DFT results

Crystal, Space group, Method, DOS at EF with SOC [per eV per atom], Cohesive energy including spin-orbit coupling [eV per atom]
orthorhombic Ta2Co3Rh3, Pmmm, r2SCAN, 0.54, 5.95